{"formula": "amorphous Ga-Zn oxide (Ga:Zn = 5:1)", "case": "O atom (bonded to 2 Ga and 1 Zn; 3.57 Å from the defect) at interstitial H (charge -1; as a hydroxyl; nearest metals Ga at 2.3 Å, Ga at 2.6 Å, Ga at 2.7 Å, Zn at 3.0 Å and Ga at 3.2 Å)", "xc": "LAK on r2SCAN geometries", "remark": "such values missed their lab check; a learned potential made the glass; metals trap two of the electrons; includes a lasting rearrangement of the glass", "¹⁷O quadrupolar coupling constant C_Q [MHz]": 5.31}
{"formula": "amorphous GaZnO_x (Ga/Zn = 1/5)", "case": "O atom (bonded to 4 Zn; 3.19 Å from the defect) at interstitial H (charge -1; as a hydroxyl; nearest metals Zn at 2.5 Å, Zn at 2.5 Å, Zn at 2.6 Å, Zn at 2.6 Å and Zn at 2.9 Å)", "xc": "r²SCAN", "remark": "such values missed their lab check; a learned potential made the glass; it may ionize in a larger cell; metals trap two of the electrons, and in HSE06 such forms are almost never as stable as charge +1; includes a lasting rearrangement of the glass", "¹⁷O quadrupolar coupling constant C_Q [MHz]": -1.58, "asymmetry parameter of the nuclear quadrupole interaction": 0.54}